Calculated properties

crystal & space group & functional & atomic volume [Å3/atom] \\
\hline
MnCoB$_{2}$ & Pmc2$_{1}$ & DFT-PBEsol & 7.8 \\